Compound & Symmetry & Method & Cell volume per atom [A^3/atom] \\
\hline
tetragonal WRu5Al4 & P4/mmm, tetragonal & DFT (PBEsol) & 13.5 \\